* amorphous phase of In-Ga-Zn-O with 3:1:2 cation stoichiometry, Ga atom (bonded to 4 O; 3.02 Å from the defect) at an O vacancy (charge 0; the missing O was bonded to 1 In, 1 Ga and 2 Zn; nearest metals In at 1.4 Å, Zn at 1.8 Å, Zn at 2.6 Å, Ga at 3.0 Å and Ga at 3.6 Å): DFT (r2SCAN) (remark: such values missed their lab check; a learned potential made the glass) ⁷¹Ga NMR quadrupolar coupling parameter C_Q -17.7 MHz, quadrupolar asymmetry 0.47
* TiN (100), bare, reaction ZnEt2 → C4H9Zn* + H* (by C-H scission, with the H going to the surface's N; ZnEt2 = diethylzinc), 10 Pa gas pressure, 1.16 nm² cell: transition-state theory on optB88-vdW//r²SCAN+rVV10 (remark: r2SCAN+rVV10 missed its lab check on sticking probabilities; the product can fall back, so it assumes a further step that takes 1 s; the product is barely a minimum; with estimated vibrations) log₁₀ of the net reaction rate per surface site (s⁻¹) at 150 °C, side reactions ignored -16.9, log₁₀ of the net reaction rate per surface site (s⁻¹) at 250 °C, side reactions ignored -16.2, log₁₀ of the net reaction rate per surface site (s⁻¹) at 350 °C, side reactions ignored -15.8, log₁₀ of the net reaction rate per surface site (s⁻¹) at 450 °C, side reactions ignored -15.4
* surface reaction PF3* → PF2* + F* on the Si-terminated PtSi(011) surface (axes b < a < c): rev-vdW-DF2 dTS(F-P), breaking bond 1.85 Å, rigid-slab imaginary frequency at the first-order saddle point, given as a positive number 143 cm⁻¹, transition-state net Bader charge of the adsorbate -0.21 e, E_ZPE(TS) − E_ZPE(IS) -0.07 eV
* F_O at the 180° domain wall on (010) in polar orthorhombic Hf0.5Zr0.5O2 (space group Pca2_1), with the tetragonal pattern reversed and the polar layers in register, which is locally Pbca, cations ordered in planes that alternate along c, charge +1, defect at (0.25, 0.75, 0.25) of the non-polar parent's cell, 3-fold O site, one defect per 53 Å² of wall: LDA on r²SCAN+rVV10 geometries (remark: not checked against measurements; uncorrected for its images' field, which can attract the wall) trapping energy of the defect at the domain wall, positive if attractive 0.005 eV, energy difference between the two domains (absolute value) 0.000 eV
* 4H-carborundum, boron in an interstitial position, spin-polarized, total moment 0 μB at charge state +3 and 1 μB at charge state +2, not the lowest-energy structure but a metastable one at charge state +2: HISS (remark: one vibration describes it poorly; from an extrapolated curve; such barriers missed their lab check, and real ones can be far lower) classical electron-capture energy barrier from the crossing of the configuration-coordinate curves, initial charge +3 0.04 eV, electron capture barrier from Marcus theory (initial charge state +3) 0.07 eV, Marcus barrier for valence-band hole capture by the +2 charge state 0.03 eV
* anatase titanium(IV) oxide, substitutional scandium on the titanium site: r²SCAN with HSE06 band edges (remark: less sure for a partly filled d or f shell; the host's gap is unsure; this method missed its lab check) (-/3+) thermodynamic transition level above the valence band edge 0.72 eV, (-/3+) thermodynamic transition level below the conduction band edge 2.91 eV
* the gas-phase dissociative electron attachment e⁻ + SiCl4(PMe3) → SiCl4⁻ + PMe3: r²SCAN-D4//ωB97X-D3(BJ) (remark: not checked against measurements) 0 K thermochemical limit for the reaction -0.61 eV
* the first transition state in the aqueous cleavage of the Si-Si bond of SiH-Si at a corner of a ten-atom cage cut from silicon and capped with H, as on a (111) face (a cluster model of silicon) by F⁻, 3 further explicit waters, etchant at 1 mol/L, associative path; at this point: Si-F forms: B3LYP-D4/C-PCM distance between the central Si and the leaving Si 2.396 Å, magnitude of the imaginary frequency ν‡ 87 cm⁻¹, bond-forming Si–F distance 2.414 Å, angle θ between the incipient bond and the bond to the leaving group (LG) 179 degrees
* hydroxylated monoclinic HfO2(001), with 7.6 bridging OH per nm², etch step *Hf + *OH + HF(g) + H2O(g) → *Hf-F + H2O(g) + H2O(g) (HF turning OH into H2O, with H2O as the proton's relay), 1.06 nm² cell: ωB97M-V//r²SCAN+rVV10 (remark: not checked against measurements; a better way to the gas may need less) total desorption energy of both volatile products 1.89 eV
* isolated neutral Mn–Y atom pair, classical trajectories on the repulsive branch of the lowest potential curve found, at the stated c.m. energy: scalar-relativistic PBE0 (remark: not checked against measurements) σMT(E = 100 eV) 3.63 Å², σMT(E = 300 eV) 2.35 Å², σMT(E = 1000 eV) 1.33 Å², σMT(E = 3000 eV) 0.675 Å²
* BiMe3 adsorbed on hydroxylated α-Al2O3(0001), with 15.3 bridging OH per nm², molecularly adsorbed at 0.73 per nm²: r²SCAN+rVV10 adsorbate net charge from Bader analysis 0.02 e, adsorption-induced vacuum level shift 0.16 eV
* Mg and Hf co-doped wurtzite AlN (4.17% and 4.17% of cation sites, respectively), zero external stress, random alloy modelled by one Al44Mg2Hf2N48 SQS: DFT (r2SCAN) ε⊥(0) relative to c at fixed strain 8.02, εzz (static, z ∥ c) at constant strain 9.78
* isolated neutral H–In atom pair, ΔE = E_pair − ΣE_atom, lowest electronic state identified: scalar-relativistic MP2 (remark: not checked against measurements) interaction energy at a separation of 0.05 Å 9181.0 eV, interaction energy at a separation of 0.07 Å 5733.3 eV, interaction energy at a separation of 0.1 Å 3332.9 eV, interaction energy at a separation of 0.125 Å 2302.7 eV, interaction energy at a separation of 0.15 Å 1675.0 eV, interaction energy at a separation of 0.2 Å 993.4 eV
* amorphous Si3N4 surface with 4.3 NH2 nm⁻² and 4.3 NH nm⁻², bis(ethylcyclopentadienyl)ruthenium adsorbed, surface cell area 1.16 nm²: r²SCAN+rVV10 (remark: crowded by its periodic images; one patch of a glass that a learned potential made; the slab has a lower form) dipole moment change per cell upon adsorption (positive end outward = positive) 0.03 e Å, zero-point energy correction to the adsorption energy 0.02 eV, entropy change on adsorption (harmonic approximation, 250 °C, 1 bar) -185 J/(mol K)
* amorphous phase of In-Ga-Zn-O with 2:1:2 cation stoichiometry, Zn atom (bonded to 5 O; 3.92 Å from the defect) at an O vacancy holding two H (charge +2; as one H on metal and a hydroxyl; the missing O was bonded to 2 In and 2 Zn; nearest metals In at 2.2 Å, In at 2.6 Å, Zn at 2.7 Å, Zn at 3.0 Å and In at 3.8 Å): LAK on r²SCAN geometries (remark: such values missed their lab check; a learned potential made the glass; the structure isn't a minimum in HSE06) ⁶⁷Zn NQCC (C_Q) 25.2 MHz
* one Cu atom coadsorbed with 0.25 monolayer of N on Ru(0001): r²SCAN+rVV10 (remark: this method missed its lab check on metal adatoms; the slab's magnetism may be an artefact; the added element's arrangement is assumed) adsorption energy referenced to the isolated gas-phase atom (negative if bound) -3.210 eV
* CF3COOH on the Si(100)-(2×1):Cl surface, one Cl on every dimer atom, molecularly adsorbed at 0.85 per nm²: r²SCAN+rVV10 (remark: not checked against measurements; at best metastable, as a reacted form is lower in r2SCAN+rVV10) E_ads (negative for stable adsorption) -0.30 eV
* the gas-phase dissociation AsI⁺ → As⁺ + I: ωB97M-V//ωB97X-D3(BJ) (remark: not checked against measurements; an atom's spin-orbit lowering may be too small) dissociation energy (T = 0 K) 3.18 eV
* reaction of adsorbed H2O with adsorbed I to form adsorbed HI and adsorbed OH on the Si-terminated (112) surface of WSi2 in the tetragonal structure: rev-vdW-DF2 dTS(O-H), breaking bond 1.47 Å, H-I bond length in the transition state (forming bond) 1.78 Å, rigid-slab imaginary frequency at the first-order saddle point, given as a positive number 246 cm⁻¹, transition-state net Bader charge of the adsorbate -0.70 e, E_ZPE(TS) − E_ZPE(IS) -0.17 eV
* isolated neutral Mn–Cs atom pair, for the lowest-energy unrestricted determinant found: scalar-relativistic CCSD(T) (remark: unlike r2SCAN's) difference between the numbers of majority- and minority-spin electrons at 2.8 Å 6, difference between the numbers of majority- and minority-spin electrons at 3 Å 6, difference between the numbers of majority- and minority-spin electrons at 3.25 Å 6
* the reaction MoO2I2* → MoOI2* + O* on Si-terminated Mo5Si3(110): r²SCAN+rVV10//rev-vdW-DF2 (remark: the same calculation in rev-vdW-DF2 missed its lab check; it probably has a faster way to split) energy barrier for the surface reaction from the adsorbed initial state 0.28 eV, transition-state energy referenced to the vapour-phase reactant -3.46 eV
* Co(CH2CHCH2)(CO)3 adsorbed on the Co/Si termination of CoSi(100): detailed balance with unit sticking on rev-vdW-DF2 (remark: this method missed its lab check on binding energies; some starts fell apart, so it may be short-lived) log10 of the desorption rate constant in s⁻¹ at 200 °C -1.3, log10 of the desorption rate constant in s⁻¹ at 300 °C 2.3, log10 of the desorption rate constant in s⁻¹ at 400 °C 4.8
* the gas-phase dissociative electron attachment e⁻ + CF3C≡CF → CF3⁻ + C2F, parent molecule: tetrafluoropropyne: r²SCAN-D4//ωB97X-D3(BJ) (remark: not checked against measurements) 0 K thermochemical limit for the reaction 3.55 eV
* bcc Mo(110) / 3 atomic planes of N-terminated rock-salt TiN(111) / hcp Ru(0001) junction, layers given from bottom to top, coincidence supercell of 14:12:15 surface cells, strain ≤ 3.8%, close-packed directions rotated by 0° then 19° from one crystal to the next: DFT (r2SCAN) (remark: this method missed its lab check; an idealized interface) work of adhesion Wad between the bottom Mo layer and the TiN 5.44 J m-2, W_adh (TiN/upper Ru) 2.71 J m-2
* anatase-phase TiO2, (001) film clamped to the lattice of CaRuO3, space group I41/amd, the ideal anatase cell's axes a ≤ b: DFT (LDA) (remark: not checked against measurements) length of lattice vector a 3.772 Å, unit cell parameter b 3.772 Å, c lattice parameter 9.347 Å, volume per formula unit 33.25 Å³
* amorphous SiO2 with 4.1×10¹⁴ OH/cm², reaction O-[C5H13O2Si]* + Hf(MeCp)2Me(OMe) → O-Hf(MeCp)2(OMe)* + [C5H13O2Si]Me (Hf(MeCp)2Me(OMe) = methoxo(methyl)bis(methylcyclopentadienyl)hafnium) at a full inhibitor layer of trimethoxy(propyl)silane (bound by Si(nPr)(OMe)3 + H* → SiC5H13O2* + CH4O; 2.8 per nm²), 10 Pa gas pressure, 1.45 nm² cell: transition-state theory on rev-vdW-DF2//r²SCAN+rVV10 (remark: not checked against measurements; from a constrained structure, not a true saddle; one patch of a glass that a learned potential made; the final products' energy is unknown; the slab has a lower form; with estimated vibrations) log₁₀ of the net reaction rate per surface site (s⁻¹) at 150 °C, side reactions ignored -44.3, log₁₀ of the net reaction rate per surface site (s⁻¹) at 250 °C, side reactions ignored -36.6, log₁₀ of the net reaction rate per surface site (s⁻¹) at 350 °C, side reactions ignored -31.3
* Ni23B6 [Fm-3m]: rev-vdW-DF2 (remark: not checked against measurements) formation enthalpy at 298 K including harmonic vibrational contributions -0.195 eV per atom
* isolated neutral He–Mg atom pair, lowest-energy state found, μ > 0 for Mg(δ+) polarity: scalar-relativistic r²SCAN net electric dipole at a pair distance of 0.6 Å -2.92 D, net electric dipole at a pair distance of 0.7 Å -3.03 D, net electric dipole at a pair distance of 0.8 Å -3.19 D, net electric dipole at a pair distance of 0.9 Å -3.39 D, net electric dipole at a pair distance of 1 Å -3.58 D, net electric dipole at a pair distance of 1.1 Å -3.72 D
* saddle point for the gas-phase MoCl5 + N2H4 → Mo(NH2NH)Cl4 + HCl protonolysis reaction, reaction path with 2S+1 = 2: ωB97X-D3(BJ) magnitude of ν_imag 1135 cm⁻¹, sum of Hirshfeld charges on the atoms of the first reactant -0.35 e, excess of spin-up over spin-down electrons on the first reactant's atoms 1.04
* Si–C bond cleavage in the SiC or SiCO cluster model Si(OH)3-CH2SiH3 by HF2⁻ in aqueous solution, 2 further explicit waters, etchant at 1 mol/L, an alternative to the lowest path found, dissociative path: r²SCAN-D4/SMD//B3LYP-D4 (remark: this method missed its lab check) maximum Gibbs energy rise from the reactants or any minimum to a later transition state at 25 °C 154.4 kJ/mol
* N on O's site in amorphous In-Ga-Zn oxide (In:Ga:Zn = 3:2:1), at an O site originally bonded to Ga at 2.00 Å, In at 2.15 Å, In at 2.17 Å, In at 2.23 Å: DFT (r2SCAN) (remark: a learned potential made the glass; not checked against measurements, and a related check on crystals missed; one site in one model) (-/+) thermodynamic transition level above the valence band edge 0.45 eV
* zinc-blende GaSb [F-43m], B on Ga's site, with the pure elements as reservoirs: hybrid DFT (HSE06) (remark: an unsure finite-size correction; not checked against measurements) formation energy (EF = Eg/2) 1.84 eV, ground-state defect charge for EF − EV = Eg/2 0.00 e, formation energy at the VBM for charge state 0 1.84 eV